An O atom (bonded to 1 In and 2 Ga; 3.97 Å from the defect) at interstitial H (charge -1; as H on metal; nearest metals In at 1.8 Å, Zn at 2.1 Å, In at 2.8 Å, Ga at 3.1 Å and Zn at 3.3 Å) in amorphous InGaZnO4 (cooled at 270 K/ps) was studied in LAK on r2SCAN geometries (remark: such values missed their lab check; a learned potential made the glass; usually not the lowest form at this charge; includes a lasting rearrangement of the glass), where its quadrupole coupling C_Q of ¹⁷O equals 4.71 MHz.